| formula | space group | system | functional | remark | result |
|---|---|---|---|---|---|
| S3SeZn4 | P-43m | tin-on-selenium substitution (SnSe), alloy with an ordered atomic arrangement | HSE06 | - | distance from the Sn atom to its nearest neighbour, S (charge +4) 2.54 Å; displacement of the Sn atom from the lattice site (charge +4) 1.71 Å; distance from the Sn atom to its nearest neighbour, Zn (charge +1) 2.71 Å; displacement of the Sn atom from the lattice site (charge +1) 0.00 Å; distance from the Sn atom to its nearest neighbour, Zn (charge 0) 2.56 Å; displacement of the Sn atom from the lattice site (charge 0) 0.02 Å |
| hydroxylated hexagonal La2O3(0001), with 10.0 OH per nm² | - | F atom (bonded to Mo; accepting an H bond from O; one of 4 alike) of intact adsorbed MoF6, coverage 0.83 per nm² | r²SCAN ΔSCF on r²SCAN+rVV10 geometries | not checked against measurements; one of several forms of this termination; the surface is metastable, as it has a lower form; a bond of the surface opens | initial-state part of the F 1s shift (relative to F bonded to Mo in gaseous MoF6) -3.31 eV |
| precursor complex for the gas-phase MoBr4 + SiH2 → Mo(SiH2Br)Br3 insertion | - | spin multiplicity 3 | ωB97X-D3(BJ) | - | Mo-Br distance (bond that the reaction breaks) 2.46 Å; Mo-Br Mayer bond order (bond that the reaction breaks) 0.80; Mo-Si distance (bond that the reaction forms) 3.04 Å; Mo-Si Mayer bond order (bond that the reaction forms) 0.29; Si-Br distance (bond that the reaction forms) 2.48 Å; Si-Br Mayer bond order (bond that the reaction forms) 0.62 |
| hydroxylated monoclinic HfO2(-111), with 2.3 terminal OH and 2.3 bridging OH per nm² | - | band of the antisymmetric C-H stretch of CH2 bonded to Al and C (mixed with the antisymmetric C-H stretch of CH3 bonded to C; one mode per cell) at the reacting site after the step O-H* + AlEt3 → O-AlEt2* + C2H6, 1.3 nm² cell | r²SCAN+rVV10 | the product may have lower forms | mean length of the stretching bonds 1.099 Å; Cartesian force constant between the bond's two atoms (along the bond) 28.7 eV/Å²; share of the named motion in the band 58 % |
| fluorinated bixbyite In2O3(111) at a bridging F coverage of 3.4 nm⁻² | - | surface O atom (bonded to H and 3 In; 0.8 Å below the adsorbate-free surface's top heavy atom) beside reacted HCOOH (split into CHO2 (on In) and H (on O)), at a coverage of 0.56/nm² | r²SCAN+rVV10 | other products may be lower | bond length O-H 0.97 Å; shortest bond length O-In 2.23 Å; longest bond length O-In 2.32 Å |
| a-In-Ga-O (cation ratio In:Ga = 1:1) | - | O atom (neighbours In at 2.08 Å (which has 5 O), In at 2.10 Å (6 O), In at 2.13 Å (5 O); 2.38 Å from the defect) at an O vacancy (charge +2; the missing O was bonded to 3 In and 1 Ga; nearest metals In at 2.1 Å, Ga at 2.2 Å, In at 2.3 Å, In at 2.6 Å and Ga at 3.4 Å) | HSE06 ΔSCF on r²SCAN geometries | not checked against measurements; a learned potential made the glass; without the cell's charged background, about 0.2 eV higher per unit of positive charge | core-level O 1s binding-energy shift (relative to its element's mean in the defect-free film) -0.09 eV |
| diamond cubic Si | Fd-3m | S on Si's site next to interstitial F, charge 0, spin 1/2, about Cs symmetry, nucleus: Si with 1 S at 2.31 Å and 3 Si at 2.33 to 2.36 Å, 3.96 Å from the atom with the most spin | DD-PBE0 on HSE06 geometries | probably depends on the cell's size; sensitive to the k-mesh; the isotropic part lacks core polarization | isotropic ²⁹Si hyperfine coupling a -5.79 MHz; axial ²⁹Si hyperfine coupling b (A∥ = a + 2b) -5.43 MHz |
| loss of H⁺ from [Cd(C2H4NO2)(H2O)4]⁺ with uptake of H2O, giving neutral [Cd(C2H4NO2)(OH)(H2O)4] in aqueous solution | - | ligand, in any protonation state: glycinate | ωB97M-V/C-PCM//B3LYP-D4 with no outer waters and a literature proton hydration energy | the same calculation in ωB97M-V/SMD missed its lab check | pKa at 25 °C 14.5 |
| *RuCl4 → *RuCl3 + *Cl on Ru(0001) predosed with zinc to 15.7 atoms nm⁻² | - | 1.02 nm² of surface per periodic cell | r²SCAN+rVV10//rev-vdW-DF2 | the same calculation in rev-vdW-DF2 missed its lab check on clean surfaces' barriers; may be bound too weakly, as this method favours another spin | activation barrier from the adsorbed reactant 0.42 eV; energy of the transition state relative to the gas-phase reactant -4.00 eV; energy of the transition state less that on the clean surface, both relative to the gas 2.44 eV |
| pristine Ni(111) | - | ordered monolayer of the carboxylic acid C3H6O2 (R-COOH → RCOO* + ½ H2, R = ethyl), surface density 4.81 molecules per nm², 1 in each cell | r²SCAN+rVV10 on rev-vdW-DF2 geometries | this kind of calculation missed its lab check; such changes were mostly too negative | change in work function on coating -1.41 eV |
| amorphous In-Ga-Zn oxide (In:Ga:Zn = 1:4:1) | - | Ga atom (bonded to 5 O; 3.12 Å from the defect) at interstitial H (charge -1; as a hydroxyl; nearest metals Zn at 2.4 Å, Ga at 2.5 Å, Zn at 2.6 Å, Ga at 2.6 Å and In at 3.1 Å) | HSE06 on r²SCAN geometries | such values missed their lab check; a learned potential made the glass; metals trap two of the electrons, and in HSE06 such forms are almost never as stable as charge +1; includes a lasting rearrangement of the glass | quadrupole coupling C_Q of ⁷¹Ga -13.5 MHz |
| hydroxylated monoclinic ZrO2(-111), with 4.5 bridging OH per nm² | - | band of the Zr-O stretch of O bonded to Mo and Zr (mixed with the antisymmetric Zr-O stretch of O bonded to Mo and three Zr; Mo-O stretch of O bonded to Mo and three Zr; one mode per cell) at the reacting site after the step O-H* + MoO2Cl2 → O-MoO2Cl* + HCl, 1.3 nm² cell | r²SCAN+rVV10 | such values missed their lab check in r2SCAN+rVV10; the product may have lower forms; less sure, as it couples to atoms that were held | harmonic wavenumber 496 cm-1; harmonic wavenumber with D in place of H 498 cm-1 |
| pristine Co(0001) | - | F atom (in F5W; bonded to W, and to Co of the surface; F-W 2.01 Å, F-surface Co 2.09 Å; one of 2 alike) of the adsorbed product of the step WF6 → WF5* + F*, at a coverage of 1.19/nm² | r²SCAN ΔSCF on r²SCAN+rVV10 geometries | its lab check passed, but had no case like this; the product may have lower forms | core-level F 1s binding energy (from the Fermi level, calibrated to one measured line) 683.81 eV |
| Sn atom inserted into amorphous Ru72B28 | - | relaxed from the largest voids, site-averaged | PBEsol on r²SCAN geometries | not checked against measurements; a learned potential made the glass | solution energy (against bulk Sn) 0.79 eV |
| Zn2SnO4 (P4122) with W/(W+Zn) = 3.12% (7.7×10²⁰ cm⁻³) | - | periodic supercell, dopant charge state q = 0, site next to 6 O, undoped r2SCAN cell parameters, site point group 2, SOC not included | LAK on r²SCAN geometries | not checked against measurements | shift of the valence band edge on doping (aligned at the host's cores) -0.024 eV; spectral weight kept by the valence band edge 89 %; share of the valence band edge on W 0.1 %; spin splitting of the valence band edge (minority minus majority) 0.006 eV; shift of the conduction band edge on doping (aligned at the host's cores) 0.019 eV; spectral weight kept by the conduction band edge 51 % |
| substitutional Mo on the Si site near the interface of amorphous SiO2 on monolayer MoS2 | - | 3.1 Å from interface 2 in a-SiO2, coordinated by 4 O | HSE06+D3(BJ) | one site in one model | net spin moment (charge state 0) 2 μB; length of the Mo atom's shortest bond, to O (charge state 0) 1.889 Å; intrinsic atomic orbital (IAO) charge of the Mo atom (charge state 0) 1.67 e; largest Hirshfeld spin of one atom, on Mo (charge state 0) 1.63 μB |
| F-terminated Si0.5Ge0.5(100)-(2×1) with one F per dimer atom | - | etch step (*Ge)(*Si)(*SiF)GeF + HF(g) → (*Ge)(*SiF)GeF2 + *SiH (HF breaking the Ge-Si back bond), at the Ge initially bonded to F (1.75 Å), Si (2.40 Å), Si (2.47 Å) and Ge (2.44 Å), breaking its 2.40 Å bond, 1.22 nm² cell | HSE06-D3(BJ)//r²SCAN+rVV10 | not checked against measurements; one random arrangement of the alloy | adsorption energy before reaction (negative if bound) -0.47 eV; reaction energy (from the separated reactants to the product) 0.21 eV |
| amorphous indium gallium zinc oxide with an atomic ratio of In:Ga:Zn = 2:3:1 | - | In atom (neighbours O at 2.08, 2.10, 2.13, 2.19 and 2.31 Å; nearest metal Ga at 3.03 Å; 5.51 Å from the defect) at an O vacancy holding one H (charge 0; as H on metal; the missing O was bonded to 1 In and 2 Ga; nearest metals Ga at 1.8 Å, Ga at 2.0 Å, In at 2.5 Å, In at 2.6 Å and Ga at 3.5 Å) | HSE06 on r²SCAN geometries | a learned potential made the glass; it may ionize in a larger cell; this form is never the stable one in HSE06 | net s spin on the atom (in its PAW sphere) 0.011 electrons; net p spin on the atom (in its PAW sphere) 0.002 electrons; net d spin on the atom (in its PAW sphere) 0.000 electrons |
| gaseous GeCl2(OtBu) | - | name: (tert-butoxo)dichlorogermanium | G0W0@ωB97X-D3(BJ)//ωB97X-D3(BJ) | not checked against measurements | binding energy of occupied level 1 (counted from the highest, with levels of like energy grouped) 9.2 eV; binding energy of occupied level 2 (counted from the highest, with levels of like energy grouped) 10.8 eV; binding energy of occupied level 3 (counted from the highest, with levels of like energy grouped) 11.2 eV; binding energy of occupied level 4 (counted from the highest, with levels of like energy grouped) 11.6 eV; binding energy of occupied level 5 (counted from the highest, with levels of like energy grouped) 11.7 eV; binding energy of occupied level 6 (counted from the highest, with levels of like energy grouped) 11.7 eV |
| a-In-Ga-O (cation ratio In:Ga = 1:2) | - | In atom (bonded to 6 O; to 5 O without the defect; 2.67 Å from the defect) at an O vacancy (charge 0; the missing O was bonded to 2 In and 1 Ga; nearest metals Ga at 1.6 Å, In at 1.7 Å, In at 2.7 Å, In at 2.9 Å and Ga at 3.4 Å) | r²SCAN | such values missed their lab check, which had only other elements; a learned potential made the glass | quadrupole coupling C_Q of ¹¹⁵In -316 MHz; field-gradient asymmetry η 0.39 |
| originally bare rutile-type SnO2(110) slab with 0.8 O nm⁻² removed and 2 F added in place of each | - | reaction O(surface) + F2(g) → 2 F(surface) + 1/2 O2(g), simulation cell with a 1.29 nm² cross-section parallel to the surface | r²SCAN+rVV10 | not checked against measurements; sensitive to the slab's thickness | mean reaction energy (from zero up to this coverage) -5.32 eV |
| polar orthorhombic (Pca21) ZrO2 with Mg on 3.12% of the cation sites, compensating vacancies on 1.56% of the O sites and uncompensated vacancies on 1.56% of the O sites | - | stress-free, one quasi-random Zr31MgO62 cell, single domain, axis 1 the long one and 3 along the polarization as counted from fluorite | HSE06 | not checked against measurements | elastic constant C44 81 GPa; elastic constant C55 71 GPa; elastic constant C66 108 GPa |
| Al2Sc | Fd-3m | - | PBEsol on rescaled r²SCAN geometries | not checked against measurements | bulk ballistic conductance per area at 300 K (along [110]) 0.545 ×10¹⁵ S/m² |
| (001) surface of CuCl2 | - | reaction Cu(SMe2)* + 2 Cl* → Cu vacancy + CuCl2(SMe2)(g) at a top Cu atom (originally bonded to 4 Cl), simulation cell with a 1.67 nm² cross-section parallel to the surface | r²SCAN+rVV10 | not checked against measurements; a lower magnetic state may exist; a state may be metastable | desorption energy of the etch product 2.44 eV |
| a Si vacancy with added 2 H near the interface of HfSiO4 on Si(001) | - | 3.1 Å into the Si from interface 1, the upper (001) face of Si against HfSiO4 | HSE06 | one site in one model; includes a wider rearrangement of the stack; the defect moves or rebonds away from this site; not checked against measurements | passivation reaction energy (negative if exothermic) exchanging atoms with H2 molecules (Fermi level at mid-gap of Si) -0.50 eV |
| a single Cr adatom at an A step (with a square microfacet) of Rh(111) | - | - | transition-state theory on PBEsol | the same calculation in r2SCAN+rVV10 missed its lab check on barriers | rate per path of descending the step by a hop (25 °C) 1100 s⁻¹; rate per path of descending the step by a hop (100 °C) 89000 s⁻¹; rate per path of descending the step by a hop (250 °C) 1.3e+07 s⁻¹; rate per path of descending the step by a hop (400 °C) 2.2e+08 s⁻¹ |
| hydroxylated (0001) surface of wurtzite ZnO with 5.6 bridging OH groups per nm² | - | surface O atom (bonded to H and Zn, and to Zr of the adsorbate; donating an H bond to O; 0.6 Å above the adsorbate-free surface's top heavy atom) beside the adsorbed product of the step O-H* + ZrCp(NMe2)3 → O-Zr(C5H5)(NMe2)2* + HNMe2, at a coverage of 0.92/nm² | r²SCAN on r²SCAN+rVV10 geometries | the slab has an unscreened polarization field; the product may have lower forms | Bader charge of O (ground state) -1.35 e; Bader charge of O (with the core hole, counting its charge) -0.83 e |
| F-43m InP with [B_In] = 1.2×10²¹ cm⁻³ (6.25% of In sites) | - | periodically arranged neutral impurities, cell dimensions from r2SCAN+rVV10 for the undoped crystal, no spin-orbit interaction | TASK on r²SCAN geometries | the same calculation in HSE06 missed its lab check | calculated change in the band gap on doping (between the host-like band edges) -0.306 eV |
| amorphous indium gallium zinc oxide with an atomic ratio of In:Ga:Zn = 5:1:3 | - | Zn atom (neighbours O at 1.90, 1.94, 1.99 and 2.04 Å; nearest metal Zn at 3.08 Å; 2.09 Å from the defect) at an O vacancy (charge +2; the missing O was bonded to 3 In and 1 Zn; nearest metals Zn at 2.1 Å, In at 2.5 Å, In at 2.6 Å, In at 2.8 Å and Zn at 3.1 Å) | LAK on r²SCAN geometries | such values missed their lab check; a learned potential made the glass; includes a lasting rearrangement of the glass | quadrupole coupling C_Q of ⁶⁷Zn -20.9 MHz; field-gradient asymmetry η 0.34 |
| MoN | Pnma | bound P–vacancy pair, with the vacancy on the Mo site, | PBEsol on rescaled r²SCAN geometries | not checked against measurements; the small cell strains the interstitial, raising its energy | log10 of the vacancies per host atom needed to trap half of the P (100 °C) -33.2; log10 of the vacancies per host atom needed to trap half of the P (400 °C) -18.5; log10 of the vacancies per host atom needed to trap half of the P (800 °C) -11.7 |
| sandwich of non-crystalline Al2O3 between tungsten (110) slabs enriched in oxygen by 6.2 atoms per nm² | - | O atom (bonded to 1 Si at 1.66 Å and 3 Al at 1.96 to 2.05 Å; bonded to the added Si; 3.2 Å into the amorphous Al2O3 from the electrode's outer plane) at Si on Al's site (3.1 Å into the amorphous Al2O3 from the electrode's outer plane) in a stack | LAK ΔSCF on r²SCAN geometries | atoms' shifts narrowly missed their lab check; one small model of the interface; the stack has a lower, rebuilt form; includes a wider rearrangement of the stack; the shift's zero is unsure by a few tenths of an eV | core-level O 1s binding-energy shift (relative to the mean line 3 to 5.5 Å from the metal in the amorphous Al2O3 without the defect) 1.08 eV |
| antipolar orthorhombic ZrO2 (Pbca) with 6.25 cat.% La, 6.25 cat.% Sc and charge-compensating oxygen vacancies (3.12% of O sites) | - | stress-free, Zr28La2Sc2O62 SQS supercell, one configuration | r²SCAN | not checked against measurements; a more distorted form of the stress-free polar phase is lower | energy relative to the polar Pca21 phase -3.2 meV per formula unit |